Compound; Case; Functional; Remark; Result
a-Ga-Zn-O (cation ratio Ga:Zn = 1:5); "O atom (bonded to 4 Zn; 3.49 Å from the defect) at interstitial H (charge +1; as a hydroxyl; nearest metals Ga at 2.5 Å, Zn at 2.6 Å, Zn at 2.9 Å, Zn at 2.9 Å and Zn at 3.0 Å)"; r2SCAN; "such values missed their lab check; a learned potential made the glass"; "quadrupole coupling C_Q of ¹⁷O 2.05 MHz; field-gradient asymmetry η 0.24"
pristine monoclinic ZrO2(-111); Si atom (bonded to 3 H and N, and to O of the surface) of intact adsorbed trisilylamine, adsorbed at a surface density of 0.75 × 10¹⁴ per cm²; HSE06 ΔSCF on r2SCAN+rVV10 geometries; "its lab check passed, but had no case like this; at best metastable, as a reacted form is lower"; core-level Si 2p3/2 binding energy (from the vacuum level of the adsorbate-free surface, calibrated to one measured line) 105.77 eV